DFT results

alpha-AgGaO2 in R-3m
functional: DFT (LDA)
remark: doubtful: it includes the strain energy of another functional's geometry
ΔEf: -1.55 eV/atom